* YTa2Fe2 [I4/mmm]: r²SCAN absorption of a small sphere in water (400 to 700 nm) 11 μm²/μm³, absorption of a small sphere in water (700 to 1350 nm) 4.7 μm²/μm³
* Ca2N2Se [P-1]: r²SCAN elastic constant (C24) 3.1 GPa, elastic constant (C25) -0.2 GPa, elastic constant (C26) -1.0 GPa, elastic constant (C34) -5.3 GPa, elastic constant (C35) 11.8 GPa, elastic constant (C36) -5.3 GPa